Compound  System  Method  Remark  Result
silicon dangling bond back-bonded to three silicon atoms near the interface of HfSiO4 with Si(001)  0.6 Å into the Si from interface 1, the upper (001) face of Si against HfSiO4, total charge 0, reaction: Si• + H2O → Si-OH + H  LC-ωPBE  one path at one site in one model; the released atom ends up bonded, not free; an end point may not be fully relaxed; the path dips below its end; the products have a lower arrangement; not checked against measurements  final-state energy, E_FS, with the bare neutral dangling bond and H2O in the gas phase as the energy zero 0.27 eV
aqueous cleavage of the Si-Si bond of SiH2(OH)-SiH2CH3 (a cluster model of carbon-doped silicon) by OH⁻  3 further explicit waters, etchant at 1 mol/L, associative path  DLPNO-CCSD(T)/CBS//B3LYP-D4 plus ωB97M-V/SMD solvation  this method missed its lab check  ΔG‡ at 25 °C (maximum rise in G from the reactants or any prior minimum) 63.0 kJ/mol; log₁₀(k_TST/s⁻¹) per bond (25 °C, [etchant] = 1 M) 1.8